Calculated properties

- Ga1 Mg2 Rh4 Zr1 [P4/mmm, No. 123]: r2SCAN interband ε2 at 3 eV 14, interband ε2 at 5 eV 10